Calculated properties

compound & system & theory & remark & Rh-Cl bond length within the adsorbate [Å] \\
\hline
RhCl(CO)2 adsorbed on Rh(211) precovered with 3.7 Si per nm² & 1.07 nm² cell & rev-vdW-DF2 & a bond is so stretched that an adsorbate may be little more than its pieces; a ligand is bound by another atom than usual; an adsorbed state may be short-lived; it may split as it lands & 2.74 \\